Computed values

The (110) surface of tetragonal MoRh2Zn (P4/mmm) (5.9 Å film) was studied in r²SCAN, where its work function equals 4.7 eV.
MgHf2Ni4Al (P-3m1) was studied in rMS-RPBEl, where its density of states within about 0.2 eV of the Fermi level equals 0.618 states/eV per atom.
Within HSE06, the neutral tellurium vacancy (V_Te) (next to 3 Ga and 3 In) in trigonal InGeGaTe3 (P3m1) (24-atom cell) is found to have a density of states within about 0.4 eV of the Fermi level of 0.320 states/eV per atom.
Within PBEsol, chromium-site molybdenum (Mo_Cr) in orthorhombic CrPt5 (Amm2) (1 in 6) is found to have a lattice constant a of 4.535 Å, a lattice constant b of 8.219 Å, a lattice constant c of 4.744 Å, a mean distance from the doped site to its 12 nearest neighbours of 2.749 Å and a change in volume per atom of 0.438 %.
Within r²SCAN, a neutral lithium interstitial defect (Li_i) in tetragonal AgTlI2 (I4/mcm) (32-atom cell) is found to have a largest shift of a host atom of 1.619 Å.
The (100) surface of tetragonal YCu2Si2 (I4/mmm) (3.9 Å film) was studied in PET-OMAD-S (machine-learned potential), where its surface energy equals 1.7 J/m2.
monoclinic Ga2V2O7 (C2/m) was studied in PET-OMat-S (machine-learned potential), where its shear modulus (Hill average) equals 38.80 GPa, its Young's modulus (Hill average) equals 106.5 GPa, its Poisson's ratio (Hill average) equals 0.372, its longitudinal speed of sound in a polycrystal equals 6.603 km/s, its transverse speed of sound in a polycrystal equals 2.977 km/s and its elastic Debye temperature equals 434.4 K.
Within HSE06, the (11-20) surface of rhombohedral SrLaAsS (R3m) (6.5 Å film) is found to have a computed band gap of 1.0 eV.
Within mBEEF, the (010) surface of orthorhombic CrPdAs (Pnma) (7.5 Å film) is found to have a work function of 4.7 eV.
Within HISS, a freestanding sheet of monoclinic InGeS3 (C2/m) (2 layers) is found to have an electron affinity of 4.4 eV.
Within r2SCAN+rVV10, ruthenium-site manganese (Mn_Ru) in monoclinic OsRuP4 (P2/m) (1 in 8) is found to have a substitution energy of 0.9 eV.
Within HSE06, the (010) surface of monoclinic Sr2InReO6 (P2_1/c) (8.6 Å film) is found to have an electron affinity of 3.3 eV.